formula & space group & case & method & result & experiment \\
\hline
In & I4/mmm & +3% uniaxial strain along [001] & HSE06 & theoretical electronic band gap 0.00 eV & unstrained In (I4/mmm): band gap = 0 eV (a metal, no gap) \\
monoclinic Be2HgSe3 & #9 & - & PBEsol & formation energy from the elements -0.56 eV/atom & - \\
L12 PtNi3 & #221 & no spin & r2SCAN & density of electronic states g(E) within roughly 0.4 eV on either side of the Fermi level 1.942 states/eV per atom; total energy minus that of the run with ferromagnetic starting moments 109.0 meV per Ni atom & - \\
tetragonal Hf2TaTiCr8 & #115 & - & MACE-MPA-0 (machine-learned potential) & volume per atom 14.5 A^3/atom & - \\